HSEsol gives SrHg$_3$Ga (I4mm) (+1.5% strain along [100], no Poisson relaxation) a calculated electronic band gap of 0.00 eV.
PBEsol predicts that MoSiGe (P3$_2$12) (ε$_{biax}$ = +1.5% in the (0001) plane) has a mean atomic volume of 14.3 Å³ per atom.